Simulation summary

TlIn7Te4 (Cm)
functional: DFT-LDA
remark: doubtful: it includes the strain energy of another functional's geometry
enthalpy of mixing ΔH_mix from the P63/mmc end members In2Te and Tl2Te: 2.168 meV per atom